DFT results

## Sn3Si2 in Cm, neutral Sn vacancy (site 1 of 6), 30-atom cell
LDA results
mean density of states in a window of roughly ±0.4 eV centred on E_F: 0.228 states/eV per atom